* interstitial O in amorphous In-Ga-Zn-O with an In:Ga:Zn atomic ratio of 1:1:4, at a site where it rests at charge 0 as a peroxide ion, with O bonded to Zn at 2.00 Å, In at 2.20 Å, and O bonded to Zn at 1.97 Å, Zn at 1.99 Å, Fermi level at the conduction band minimum, against ½O2: HSE06 (remark: a learned potential made the glass; not checked against measurements, and a related check on crystals missed; one site in one model) defect formation energy E^f[X^q] for q = 0 0.66 eV
* CF3C(O)CO adsorbed on Ir(100): RPBE//rev-vdW-DF2 (remark: the same calculation in rev-vdW-DF2 missed its lab check) energy of formation from H2O(g), CH4(g), HF(g) and H2(g) 7.24 eV
* substitutional nitrogen (N_O) near the interface in an amorphous SiO2-on-InGaZnO4 stack, both layers amorphous, 3.0 Å into the amorphous InGaZnO4 from interface 1, at a site bonded to 1 Ga + 1 In + 2 Zn, Fermi level at the VBM of amorphous InGaZnO4, against N2 molecules and O2 molecules: HSE06 (remark: one site in one model; not checked against measurements) E^f (q = -1) 6.63 eV
* an O vacancy near the interface of Al2O3 on As-terminated GaAs(001), 4.0 Å into the amorphous Al2O3 from interface 1, the upper As-terminated (001) face of GaAs against Al2O3, at a site bonded to 3 Al, Fermi level at the VBM of GaAs, against O2 molecules: r2SCAN (remark: one site in one model; not converged with the cell's size; a lower structure may be missing; not checked against measurements) E^f (q = +2) 5.48 eV
* O interstitial near the amorphous Al2O3/amorphous In3GaZn2O8 interface, 5.6 Å into the amorphous Al2O3 from interface 1, bonded to 1 Al + 1 O at charge 0, bonded to 3 Al at charge -2, Fermi level at the VBM of amorphous In3GaZn2O8, against O2 molecules: HSE06 (remark: one site in one model; the defect moves or rebonds away from this site; its depth differs with its charge; not checked against measurements) E^f (q = -1) 3.24 eV
* CH2OH on Ru(10-15) with 1.2 DMBD nm⁻² preadsorbed, 1.69 nm² cell, dmbd: 2,3-dimethylbutadiene: r²SCAN+rVV10//rev-vdW-DF2 (remark: the same calculation in rev-vdW-DF2 missed its lab check on clean surfaces) formation energy taking CH4(g), H2O(g) and H2(g) as reference states 0.34 eV
* OH adsorbed on the Rh(211) surface precovered with 2.8 × 10^14 CH2CHCH2/cm², 1.07 nm² cell: rev-vdW-DF2 (remark: this method missed its lab check on clean surfaces) E_form using H2O gas and H2 gas as references -0.25 eV, ΔΔE_ads vs. clean surface (positive = weaker binding) 0.33 eV
* single H trapped at an O vacancy in amorphous In–Mg–O with an In:Mg cation ratio of 5:1, mean over sites, Fermi level at the conduction band minimum, against ½O2 and ½H2: HSE06 (relaxed in HSE06) (remark: a learned potential made the glass; not checked against measurements; only 6 of 12 sites gave a value; some of its traps are shallow in r2SCAN, and may ionise in a larger cell) defect formation energy E^f[X^q] for q = -1 4.72 eV
* Co(PF3) adsorbed on the Co/Si-terminated CoSi2(110) surface: optB88-vdW//rev-vdW-DF2 (remark: the same calculation in rev-vdW-DF2 missed its lab check) reaction energy to form it from solid cobalt and gaseous HF, PH3 and H2 -3.84 eV
* interstitial H near the Al2O3/In-terminated InP(001) interface, 9.1 Å into the InP from interface 1, the upper cation-terminated (001) face of InP against Al2O3, bonded to 1 P at charge +1, bonded to 1 In at charge -1, Fermi level at the VBM of InP, against H2 molecules: HSE06 (remark: one site in one model; not checked against measurements) E^f (q = +1) 0.16 eV, E^f (q = 0) 1.72 eV
* Ag interstitial near the amorphous HfO2/amorphous InGaZn4O7 interface, 3.7 Å into the amorphous InGaZn4O7 from interface 2, bonded to 4 O at charge +5, bonded to 3 O + 3 Zn at charge +1, Fermi level at the VBM of amorphous InGaZn4O7, against fcc Ag: HISS (remark: one site in one model; a hybrid's energy for a metal is a doubtful reference; not checked against measurements) E^f (q = +1) -1.71 eV
* F interstitial near the amorphous HfO2/amorphous In3GaZn2O8 interface, 0.6 Å into the amorphous HfO2 from interface 2, bonded to 1 Hf at charge +1, bonded to 2 Hf at charge -1, Fermi level at the VBM of amorphous In3GaZn2O8, against F2 molecules: r2SCAN (remark: one site in one model; not converged with the cell's size; not checked against measurements) E^f (q = +1) -1.78 eV
* acac adsorbed on Al-terminated NiAl(100), acac: acetylacetonate: optB88-vdW//rev-vdW-DF2 (remark: the same calculation in rev-vdW-DF2 missed its lab check) formation energy taking CH4(g), H2O(g) and H2(g) as reference states 1.38 eV
* COOH on aluminum-terminated D0₂₃-structured ZrAl3(110): r²SCAN+rVV10//rev-vdW-DF2 (remark: the same calculation in rev-vdW-DF2 missed its lab check) formation energy taking H2O(g), CH4(g) and H2(g) as reference states 1.01 eV
* Al(CH3CH(CH2)CH3)(hfac) adsorbed on Al/Cu-terminated η2-CuAl(001) (axes b < c < a), hfac: hexafluoroacetylacetonate: r²SCAN+rVV10//rev-vdW-DF2 (remark: the same calculation in rev-vdW-DF2 missed its lab check) formation energy relative to Al(s), CH4(g), H2O(g), HF(g) and H2(g) 8.33 eV
* V_O near the interface of orthorhombic HfO2 with its (100) face on amorphous SiO2, 0.6 Å into the amorphous SiO2 from interface 1, at a site bonded to 1 Hf + 1 Si, Fermi level at the VBM of orthorhombic HfO2, against O2 molecules: r2SCAN (remark: one site in one model; not checked against measurements) E^f (q = +2) -0.01 eV, E^f (q = +1) 3.27 eV, E^f (q = 0) 5.32 eV, E^f (q = -1) 10.11 eV
* adsorbed SiH2Cl on Si-terminated NiSi2(111) carrying 8.7 pre-adsorbed Cl per nm², 1.15 nm² cell: rev-vdW-DF2 (remark: this method missed its lab check on clean surfaces; the surface itself rearranges; the layer rearranges into a higher form than its reference, and a lower one may exist) formation energy taking SiH4(g), HCl(g) and H2(g) as reference states -0.12 eV, ΔΔE_ads vs. clean surface (positive = weaker binding) 1.40 eV
* a Ge vacancy near the interface of SiO2 on Si0.5Ge0.5(001) strained to Si, 2.0 Å into the Si0.5Ge0.5 from interface 2, at a site bonded to 1 Ge + 3 Si, Fermi level at the VBM of Si0.5Ge0.5, against Ge: HISS (remark: one site in one model; a nearby site is lower; a lower state of another sort isn't counted; the defect moves or rebonds away from this site; includes a wider rearrangement of the stack; not checked against measurements) E^f (q = -2) 4.97 eV
* CCCC(CF2)O on the θ-CuAl2(101) surface terminated by Al and Cu: optB88-vdW//rev-vdW-DF2 (remark: the same calculation in rev-vdW-DF2 missed its lab check; the surface itself rearranges) energy of formation from CH4(g), H2O(g), HF(g) and H2(g) 9.05 eV
* V_O near the interface of orthorhombic HfO2 with its (100) face on amorphous Al2O3, 5.8 Å into the orthorhombic HfO2 from interface 2, at a site bonded to 3 Hf, Fermi level at the VBM of orthorhombic HfO2, against O2 molecules: HSE06 (remark: one site in one model; not checked against measurements) E^f (q = +2) -1.23 eV, E^f (q = +1) 2.45 eV, E^f (q = 0) 6.59 eV, E^f (q = -1) 12.03 eV, E^f (q = -2) 17.38 eV
* SiH2CH3 on Cl-precovered (7.2 Cl/nm²) Ru/Si-terminated CsCl-type RuSi(110), 0.97 nm² cell: r²SCAN+rVV10//rev-vdW-DF2 (remark: the same calculation in rev-vdW-DF2 missed its lab check on clean surfaces; the surface itself rearranges) formation energy taking CH4(g), SiH4(g) and H2(g) as reference states -0.68 eV, ΔΔE_ads vs. clean surface (positive = weaker binding) 0.58 eV
* SiBrCl2 adsorbate on the Si-terminated (021) surface of ZrSi2 (axis setting c < a < b): r²SCAN+rVV10//rev-vdW-DF2 (remark: the same calculation in rev-vdW-DF2 missed its lab check) energy of formation from HCl(g), SiH4(g), HBr(g) and H2(g) -3.71 eV
* single Si vacancy in the near-interface region of HfO2 on (001)-oriented Si, 3.0 Å into the Si from interface 2, the lower (001) face of Si against HfO2, at a site bonded to 4 Si, Fermi level at the VBM of Si, against Si: HSE06 (remark: one site in one model; a broken-symmetry spin state; not checked against measurements) E^f (q = 0) 3.70 eV
* interstitial H atom near the interface of an Al2O3 layer on Si(001), 7.9 Å into the Si from interface 2, the lower (001) face of Si against Al2O3, bonded to 2 Si at charge +1, bonded to 1 Si at charge -1, Fermi level at the VBM of Si, against H2 molecules: r2SCAN (remark: one site in one model; its depth differs with its charge; not checked against measurements) E^f (q = +1) 1.09 eV
* interstitial O in amorphous In-Zn oxide (In:Zn = 2:1), at a site where it rests at charge 0 as a peroxide ion, with O bonded to In at 2.21 Å, In at 2.27 Å, In at 2.27 Å, and O bonded to In at 2.09 Å, In at 2.36 Å, In at 2.64 Å, Fermi level at the conduction band minimum, against ½O2: HSE06 (relaxed in HSE06) (remark: a learned potential made the glass; not checked against measurements, and a related check on crystals missed; one site in one model; includes a lasting rearrangement of the glass) defect formation energy E^f[X^q] for q = -1 0.53 eV, defect formation energy E^f[X^q] for q = -2 -0.63 eV
* V_Ga near the interface of pseudomorphic In0.5Ga0.5As on InP(001), 8.1 Å into the In0.5Ga0.5As from interface 1, at a site bonded to 4 As, Fermi level at the VBM of In0.5Ga0.5As, against α-Ga: r2SCAN (remark: one site in one model; a broken-symmetry spin state; not checked against measurements) E^f (q = -1) 3.64 eV
* O_i defect in amorphous In-Ga oxide, cation ratio In:Ga = 1:1, at a site where it rests at charge 0 as a peroxide ion, with O bonded to Ga at 1.89 Å, In at 2.21 Å, and O bonded to In at 2.15 Å, Ga at 2.27 Å, In at 2.37 Å, Fermi level at the conduction band minimum, against ½O2: HSE06 (remark: a learned potential made the glass; not checked against measurements, and a related check on crystals missed; one site in one model) defect formation energy E^f[X^q] for q = -2 -1.01 eV
* CH2CH2NCH2 adsorbed on Al-terminated Ni2Al3(10-11): RPBE//rev-vdW-DF2 (remark: the same calculation in rev-vdW-DF2 missed its lab check) formation energy taking CH4(g), NH3(g) and H2(g) as reference states 3.03 eV
* N on O's site near the interface of amorphous Al2O3 on amorphous InGa3Zn2O8, 1.2 Å into the amorphous Al2O3 from interface 1, at a site bonded to 2 Al + 1 Ga, Fermi level at the VBM of amorphous InGa3Zn2O8, against N2 molecules and O2 molecules: HSE06 (remark: one site in one model; not converged with the cell's size; not checked against measurements) E^f (q = +2) 1.59 eV, E^f (q = +1) 3.03 eV
* F_i defect in amorphous Ga-Zn oxide, cation ratio Ga:Zn = 5:1, at a site where it rests at charge -1 as a fluoride ion, with F bonded to Ga at 2.09 Å, Ga at 2.10 Å, Ga at 2.23 Å, Ga at 2.30 Å, Fermi level at the conduction band minimum, against ½F2: HISS (remark: a learned potential made the glass; not checked against measurements; one site in one model) defect formation energy E^f[X^q] for q = -1 -4.14 eV
* an In vacancy near the interface of Al2O3 on In0.5Ga0.5As(110), 2.6 Å into the In0.5Ga0.5As from interface 2, the lower (110) face of In0.5Ga0.5As against Al2O3, at a site bonded to 4 As, Fermi level at the VBM of In0.5Ga0.5As, against tetragonal In: HSE06 (remark: one site in one model; includes a wider rearrangement of the stack; the defect moves or rebonds away from this site; not converged with the cell's size; an unsure charge correction; a hybrid's energy for a metal is a doubtful reference; not checked against measurements) E^f (q = -1) 1.12 eV
* COOH adsorbed on Mo(110) precovered with 5.3 I per nm², 1.12 nm² cell: optB88-vdW//rev-vdW-DF2 (remark: the same calculation in rev-vdW-DF2 missed its lab check on clean surfaces) formation energy taking H2O(g), CH4(g) and H2(g) as reference states 1.15 eV, ΔΔE_ads vs. clean surface (positive = weaker binding) 0.64 eV